Calculated properties

La2OSe2 [P21/c] (T = 600 K) was studied in r²SCAN, where its third-order force as a percentage of the second-order force for classical thermal displacements equals 23, its Γ_4ph as a percentage of Γ_total for heat-carrying phonons equals 9 and its percentage contribution of tunneling to thermal conductivity equals 23.
Within r²SCAN, NaSm3GeS7 [P63] (at 300 K) is found to have a third-order force as a percentage of the second-order force for classical thermal displacements of 17, a Γ_4ph as a percentage of Γ_total for heat-carrying phonons of 6 and a percentage contribution of tunneling to thermal conductivity of 10.
Within r2SCAN+U, zircon-type cerium vanadate (T = 600 K) is found to have a third-order force as a percentage of the second-order force for classical thermal displacements of 20, a Γ_4ph as a percentage of Γ_total for heat-carrying phonons of 13 and a percentage contribution of tunneling to thermal conductivity of 10.
Within r2SCAN+rVV10, NdSBr [P21/c] (T = 600 K) is found to have a third-order force as a percentage of the second-order force for classical thermal displacements of 26, a Γ_4ph as a percentage of Γ_total for heat-carrying phonons of 15 and a percentage contribution of tunneling to thermal conductivity of 18.
RaF2 [Fm-3m] (at 300 K) was studied in r²SCAN, where its third-order force as a percentage of the second-order force for classical thermal displacements equals 25, its Γ_4ph as a percentage of Γ_total for heat-carrying phonons equals 11 and its percentage contribution of tunneling to thermal conductivity equals 1.
Within r²SCAN, the barium yttrium palladium oxide BaY2PdO5 [P4/mbm] (T = 300 K) is found to have a third-order force as a percentage of the second-order force for classical thermal displacements of 15, a Γ_4ph as a percentage of Γ_total for heat-carrying phonons of 10 and a percentage contribution of tunneling to thermal conductivity of 16.
Within r²SCAN, the magnesium zirconium platinum antimonide MgZrPt2Sb2 [I-42d] (T = 300 K) is found to have a third-order force as a percentage of the second-order force for classical thermal displacements of 15, a Γ_4ph as a percentage of Γ_total for heat-carrying phonons of 4 and a percentage contribution of tunneling to thermal conductivity of 2.
ordered CdGeAs0.5P1.5 [C2] (T = 600 K) was studied in r²SCAN, where its third-order force as a percentage of the second-order force for classical thermal displacements equals 25, its Γ_4ph as a percentage of Γ_total for heat-carrying phonons equals 20 and its percentage contribution of tunneling to thermal conductivity equals 2.